Computed values

[r²SCAN+rVV10] 1L-HfS2/gallium(010) interface: Wad (unrelaxed) = 0.540 J/m², height of the monolayer above the substrate surface = 2.43 Å, work function Φ of the contact = 4.81 eV, ΔE_vac on adding the sheet = 0.245 eV
[r²SCAN+rVV10] tantalum carbide (100) deposited on niobium carbide (100): interface separation energy = 3.81 J/m², shortest distance across the interface = 2.22 Å, contact potential Vc = -0.0837 eV